When interstitial H in amorphous In-Si oxide (In:Si = 5:1) is calculated with HISS (remark: a learned potential made the glass; leaves out levels buried in the valence band), the standard deviation over sites of the occupied Kohn-Sham level of H, charge -1 is 0.26 eV.

We ran HSE06 (relaxed in HSE06) on hydrogen interstitial (H_i) in a-In-Ga-Mg-O with In:Ga:Mg = 1:1:1 (remark: a learned potential made the glass; probably too shallow; leaves out levels buried in the valence band) and found that its standard deviation over sites of the occupied Kohn-Sham level of H, charge -1 is 0.24 eV.

When interstitial H in amorphous Al-Sn-Zn oxide (Al:Sn:Zn = 1:2:4) is calculated with HSE06 (relaxed in HSE06) (remark: a learned potential made the glass; probably too shallow; leaves out levels buried in the valence band), the standard deviation over sites of the occupied Kohn-Sham level of H, charge -1 is 0.30 eV.